Computed values

Compound, Symmetry, System, Theory, Surface energy [J/m²]
Y2TeSe, P63/mmc, "(11-20) surface, 6.1 Å film", PBEsol, 0.97
SnGeSe4, P-42c, "(101) surface, 15.1 Å film", PBEsol, 0.25